First-principles data

When MeOH adsorbed on bare tetragonal W2N(001), of the β-Mo2N type (non-dissociative adsorption, θ = 0.68 nm⁻²) is calculated with RPBE (remark: the same calculation in r2SCAN+rVV10 missed its lab check; the surface is metastable, as it has a lower form), the adsorption energy, defined as E(adsorbate/surface) − E(surface) − E(free adsorbate) is -0.52 eV. We ran r2SCAN+rVV10 on CoCp(CO)2 adsorbed on bare monoclinic HfO2(001) (coverage 0.95 per nm², intact) (remark: not checked against measurements; the surface is metastable, as it has a lower form; a bond of the surface opens) and found that its adsorption energy, defined as E(adsorbate/surface) − E(surface) − E(free adsorbate) is -2.58 eV. We ran optB88-vdW//rev-vdW-DF2 on RuOF4 adsorbed on Ru(0001) precovered with 7.9 CO per nm² (1.02 nm² cell) (remark: the same calculation in rev-vdW-DF2 missed its lab check on clean surfaces) and found that its energy of adsorption (negative = exothermic) is -3.87 eV and its ΔE_ads relative to the clean surface (positive = weaker adsorption) is 0.82 eV. When SiMe3(NHSiMe3) adsorbed on α-cristobalite SiO2(101) with 4.9 F per nm² (non-dissociative adsorption, θ = 0.61 nm⁻²) is calculated with ωB97M-V//r2SCAN+rVV10 (remark: not checked against measurements), the adsorption energy, defined as E(adsorbate/surface) − E(surface) − E(free adsorbate) is -0.63 eV. We ran r2SCAN+rVV10//rev-vdW-DF2 on SiH3CH3 on Co/Si-terminated CoSi(100) at an EtCp precoverage of 1.9 per nm² (simulation cell of 1.56 nm² in the surface plane) (remark: the same calculation in rev-vdW-DF2 missed its lab check on clean surfaces; it may split as it lands; the slab's lower magnetic state isn't used) and found that its energy of adsorption (negative = exothermic) is -1.35 eV. We ran RPBE//rev-vdW-DF2 on adsorbed (CH3)2NNH2 on Ir(111) with preadsorbed PF3 at 2.9 per nm² (simulation cell of 1.03 nm² in the surface plane) (remark: the same calculation in rev-vdW-DF2 missed its lab check on clean surfaces) and found that its energy of adsorption (negative = exothermic) is -0.39 eV and its ΔE_ads relative to the clean surface (positive = weaker adsorption) is 0.08 eV. When MoOCl3 on the (110) surface of molybdenum precovered with 8.0 chlorine atoms per nm² (simulation cell of 1.12 nm² in the surface plane) is calculated with optB88-vdW//rev-vdW-DF2 (remark: the same calculation in rev-vdW-DF2 missed its lab check on clean surfaces; the layer rearranges into a higher form than its reference, and a lower one may exist), the energy of adsorption (negative = exothermic) is -0.93 eV. When ring fragment cyclo[CH(SiI3)CHCHCHCH] on Si-terminated ZrSi2(021), axes c < a < b is calculated with rev-vdW-DF2 (remark: this method missed its lab check), the energy of adsorption (negative = exothermic) is -1.70 eV and the E_f (vs. HI(g), SiH4(g), CH4(g), H2(g)) is 2.11 eV. When SiMe3(NMe2) adsorbed on Ge(111), with one Cl on each top Ge atom (non-dissociative adsorption, θ = 0.80 nm⁻²) is calculated with rev-vdW-DF2//r2SCAN+rVV10 (remark: not checked against measurements), the adsorption energy, defined as E(adsorbate/surface) − E(surface) − E(free adsorbate) is -0.51 eV. We ran r2SCAN+rVV10 on the O3/NiO(100) adsorption system with a bare substrate (non-dissociative adsorption, θ = 0.73 nm⁻²) (remark: not checked against measurements; the gap nearly closes, so it's sensitive to the cell and method; no Hubbard U) and found that its adsorption energy, defined as E(adsorbate/surface) − E(surface) − E(free adsorbate) is -1.98 eV. We ran rev-vdW-DF2 on HCN adsorbed on the Si-terminated Mo3Si(110) surface pre-covered by 11.8 N nm⁻² (simulation cell of 1.35 nm² in the surface plane) (remark: this method missed its lab check on clean surfaces; the surface itself rearranges; the layer rearranges into a higher form than its reference, and a lower one may exist; the layer has a lower arrangement that the search missed; may include a further rebuilding of the surface) and found that its energy of adsorption (negative = exothermic) is -1.46 eV and its ΔE_ads relative to the clean surface (positive = weaker adsorption) is 0.09 eV. We ran rev-vdW-DF2 on aniline adsorbed on clean Cu(110) (non-dissociative adsorption, θ = 0.93 nm⁻²) (remark: the same calculation in r2SCAN+rVV10 missed its lab check) and found that its adsorption energy, defined as E(adsorbate/surface) − E(surface) − E(free adsorbate) is -1.29 eV. When SiH3(NMe2) adsorbed on fluorinated anatase TiO2(001), with 4.7 terminal F per nm² (non-dissociative adsorption, θ = 0.78 nm⁻²) is calculated with RPBE-D3//r2SCAN+rVV10 (remark: not checked against measurements; the real surface's reconstruction is left out), the adsorption energy, defined as E(adsorbate/surface) − E(surface) − E(free adsorbate) is -0.91 eV. When Si(OEt)4 adsorbed on bare Al(111) (non-dissociative adsorption, θ = 0.91 nm⁻²) is calculated with vdW-DF2 (remark: the same calculation in r2SCAN+rVV10 missed its lab check), the adsorption energy, defined as E(adsorbate/surface) − E(surface) − E(free adsorbate) is -0.75 eV. When Ni(dmap)2 adsorbed on Al-terminated Ni2Al3(10-11) (dmap: 1-dimethylamino-2-propoxide) is calculated with optB88-vdW//rev-vdW-DF2 (remark: the same calculation in rev-vdW-DF2 missed its lab check), the energy of adsorption (negative = exothermic) is -5.60 eV and the formation energy w.r.t. Ni(s) + CH4(g) + H2O(g) + NH3(g) + H2(g) is 3.95 eV. When Mo(CO)6 adsorbed on bare AlN(10-10) (coverage 1.08 per nm², intact) is calculated with RPBE-D3//r2SCAN+rVV10 (remark: not checked against measurements; a bond of the surface opens), the adsorption energy, defined as E(adsorbate/surface) − E(surface) − E(free adsorbate) is -2.99 eV. When AlI3 adsorbed on Al-terminated Al3Ta(110) precovered with 15.1 F per nm² (1.4 nm² cell) is calculated with rev-vdW-DF2 (remark: this method missed its lab check on clean surfaces; the surface itself rearranges; the layer rearranges into a lower form than its reference; it may split as it lands; the layer has a lower arrangement that the search missed; the search may have missed a lower arrangement of the layer; may include a further rebuilding of the surface), the energy of adsorption (negative = exothermic) is -0.53 eV. When HN(CH3)2 surface species on a NiAl(100) slab with aluminum termination is calculated with optB88-vdW//rev-vdW-DF2 (remark: the same calculation in rev-vdW-DF2 missed its lab check), the energy of adsorption (negative = exothermic) is -1.45 eV and the E_form (ref. CH4(g), NH3(g), H2(g)) is 0.43 eV. When SiH2Cl2 on InP(100)(2×2) terminated by P dimers carrying one H per dimer (non-dissociative adsorption, θ = 0.72 nm⁻²) is calculated with RPBE-D3//r2SCAN+rVV10 (remark: not checked against measurements; at best metastable, as a reacted form is lower in r2SCAN+rVV10), the adsorption energy, defined as E(adsorbate/surface) − E(surface) − E(free adsorbate) is -0.46 eV. We ran HSE06-D3//r2SCAN+rVV10 on Sn(NMe2)4 adsorbed on Si(100)-(2×1), with one F on each dimer atom (coverage 0.85 per nm², intact) (remark: not checked against measurements; at best metastable, as a reacted form is lower in r2SCAN+rVV10) and found that its adsorption energy, defined as E(adsorbate/surface) − E(surface) − E(free adsorbate) is -1.03 eV. When SiBr2 on Si-precovered (15.6 nm⁻²), Si-terminated NbSi2(10-12) (simulation cell of 1.53 nm² in the surface plane) is calculated with r2SCAN+rVV10//rev-vdW-DF2 (remark: the same calculation in rev-vdW-DF2 missed its lab check on clean surfaces; the surface itself rearranges; an adsorbed state may be short-lived; the layer has a lower arrangement that the search missed; the layer is metastable), the energy of adsorption (negative = exothermic) is -2.95 eV. We ran optB88-vdW//rev-vdW-DF2 on NiCp(NO) adsorbed on Si-terminated NiSi2(111) precovered with 2.6 N(CH3)2 per nm² (simulation cell of 1.15 nm² in the surface plane) (remark: the same calculation in rev-vdW-DF2 missed its lab check on clean surfaces) and found that its energy of adsorption (negative = exothermic) is -1.48 eV and its ΔE_ads relative to the clean surface (positive = weaker adsorption) is 0.23 eV. We ran RPBE-D3//r2SCAN+rVV10 on SiHMe3 adsorbed on bare GaN(10-10) (coverage 1.01 per nm², intact) (remark: not checked against measurements; at best metastable, as a reacted form is lower in r2SCAN+rVV10) and found that its adsorption energy, defined as E(adsorbate/surface) − E(surface) − E(free adsorbate) is -0.80 eV. When SiMe3(NMe2) adsorbed on fluorinated α-Al2O3(1-102), with 8.2 terminal F and 8.2 bridging F per nm² (non-dissociative adsorption, θ = 0.82 nm⁻²) is calculated with HSE06-D3//r2SCAN+rVV10 (remark: not checked against measurements; the surface is metastable, as it has a lower form; a bond of the surface opens), the adsorption energy, defined as E(adsorbate/surface) − E(surface) − E(free adsorbate) is -2.24 eV.